Compound; Symmetry; System; Theory; Result; expt.
tetragonal FeGe2; P4/mmm; spins alternating (100) planes; DFT (PBEsol); "density of states N(E) averaged over approximately E_F ± 0.4 eV 0.568 states/eV per atom; maximum spin magnetic moment on a single atom 0.128 μ_B; ΔE relative to the FM-initialized calculation 2.51 meV per Fe atom"; FeGe2 (I4/mcm): ordered moment 1 μB (for Fe, 4.2 K, approximate)
Ti3TaAl2N2; P-3m1; -0.5% uniaxial strain along [11-20]; r2SCAN meta-GGA; "density of states N(E) averaged over approximately E_F ± 0.4 eV 0.366 states/eV per atom; E_strained − E_unstrained 0.346 meV per atom; tension-positive uniaxial stress -1.548 GPa"; -
monoclinic Co2Ru4Ni6Cu3; C2/m; -2.25% uniaxial strain along [010]; r2SCAN meta-GGA; "density of states N(E) averaged over approximately E_F ± 0.4 eV 0.929 states/eV per atom; spin polarization P close to the Fermi level -30.02 %; maximum spin magnetic moment on a single atom 1.670 μ_B"; -
trigonal PdNi6Ge4; P3m1; -; DFT (PBEsol); density of states N(E) averaged over approximately E_F ± 0.4 eV 0.564 states/eV per atom; -
tetragonal WFeCo6; I4/mmm; on the lattice of WFeIr6; DFT (PBEsol); "density of states N(E) averaged over approximately E_F ± 0.4 eV 1.587 states/eV per atom; spin polarization P close to the Fermi level -42.27 %; VRH shear modulus G 49.92 GPa; Hill Young's modulus E_H 104.9 GPa; maximum spin magnetic moment on a single atom 3.235 μ_B; Poisson's ratio (Hill) 0.050"; -
NbIrCuAl; P-43m; -; BEEF-vdW; "density of states N(E) averaged over approximately E_F ± 0.4 eV 0.521 states/eV per atom; relative energy vs. F-43m ordering 97.06 meV per atom"; -
V2RuIrRh8; C2/m; +2.4% shear strain between [100] and [010]; HSE12s; density of states N(E) averaged over approximately E_F ± 0.4 eV 0.599 states/eV per atom; -
rhombohedral NbW2Mo3Co7; R3m; -; r2SCAN meta-GGA; "density of states N(E) averaged over approximately E_F ± 0.4 eV 1.062 states/eV per atom; spin polarization P close to the Fermi level -22.40 %; maximum spin magnetic moment on a single atom 1.825 μ_B"; -
Fe2Co7Pt3; Cm; -1% biaxial strain in the (001) plane; HSE12s; "density of states N(E) averaged over approximately E_F ± 0.4 eV 0.277 states/eV per atom; spin polarization P close to the Fermi level -27.38 %; maximum spin magnetic moment on a single atom 3.561 μ_B"; -
hexagonal ZrMn6AlIn3Sn2; P-6m2; spins alternating (0001) planes; r2SCAN meta-GGA; "density of states N(E) averaged over approximately E_F ± 0.4 eV 0.759 states/eV per atom; maximum spin magnetic moment on a single atom 2.908 μ_B"; -
hexagonal NbRh2; P6_3/mmc; on the lattice of NbCo2; r2SCAN meta-GGA; density of states N(E) averaged over approximately E_F ± 0.4 eV 1.005 states/eV per atom; -
orthorhombic Ta3FePd; Cmme; -; DFT (PBEsol); "density of states N(E) averaged over approximately E_F ± 0.4 eV 0.850 states/eV per atom; spin polarization P close to the Fermi level -9.28 %; maximum spin magnetic moment on a single atom 1.953 μ_B"; -
hexagonal Sc5Ge3; P6_3/mcm; +0.8% uniaxial strain along [1-100]; r2SCAN meta-GGA; "density of states N(E) averaged over approximately E_F ± 0.4 eV 0.584 states/eV per atom; E_strained − E_unstrained 0.771 meV per atom; tension-positive uniaxial stress 1.516 GPa"; -
monoclinic V4AgAuS8; Cm; at 4.5 GPa; r2SCAN meta-GGA; density of states N(E) averaged over approximately E_F ± 0.4 eV 0.553 states/eV per atom; -
monoclinic TaTiSi4; P2/c; -; OFR2; density of states N(E) averaged over approximately E_F ± 0.4 eV 0.289 states/eV per atom; -
monoclinic CoNi3Au2Sn8; Pm; on the lattice of CoPd3Au2Sn8; HSE06 hybrid DFT; density of states N(E) averaged over approximately E_F ± 0.4 eV 0.325 states/eV per atom; -
triclinic Mn2Pt3Ni3; P1; -; r2SCAN meta-GGA; "density of states N(E) averaged over approximately E_F ± 0.4 eV 0.962 states/eV per atom; maximum spin magnetic moment on a single atom 3.586 μ_B"; -
trigonal W3Si5C8; P3m1; -; HSE06 hybrid DFT; density of states N(E) averaged over approximately E_F ± 0.4 eV 0.272 states/eV per atom; -
MnRu2As; P4/mmm; spins parallel; HSE06 hybrid DFT; "density of states N(E) averaged over approximately E_F ± 0.4 eV 0.397 states/eV per atom; spin polarization P close to the Fermi level 61.53 %; maximum spin magnetic moment on a single atom 3.868 μ_B"; -
triclinic Hf2CoNiSi2Ge2; P1; P1 order with 38% unlike pairs; optPBE-vdW; density of states N(E) averaged over approximately E_F ± 0.4 eV 0.390 states/eV per atom; -
rhombohedral Co3AgPd2Sb6; R-3; -; r2SCAN meta-GGA; density of states N(E) averaged over approximately E_F ± 0.4 eV 0.594 states/eV per atom; -
triclinic P9Se4S2; P-1; -; AM05; density of states N(E) averaged over approximately E_F ± 0.4 eV 0.236 states/eV per atom; -
SrCaAgMg; P-1; -; HSE06 hybrid DFT; density of states N(E) averaged over approximately E_F ± 0.4 eV 0.598 states/eV per atom; -
cubic AuBiAs; P2_13; -; SOGGA; density of states N(E) averaged over approximately E_F ± 0.4 eV 0.426 states/eV per atom; -